Experiment gives ZnTe (F-43m) an ionisation energy of 5.79 eV. When the wurtzite zinc telluride(11$\bar{2}$0) surface (P6$_3$mc) (8.7 Å thick film) is calculated with WC, the ionization potential is 5.42 eV.
When the Al$_3$N$_2$As(1 0 0) surface (Imm2) (6.6 Å thick film) is calculated with PBEsol, the ionization potential is 5.36 eV.
When the SnTiO$_4$(1 0 0) surface (I$\bar{4}$m2) (5.8 Å thick film) is calculated with PBEsol+U, the ionization potential is 6.42 eV.
When the zinc-blende titanium monocarbide(1 1 0) surface (F$\bar{4}$3m) (10.0 Å thick film) is calculated with PBEsol, the ionization potential is 3.64 eV.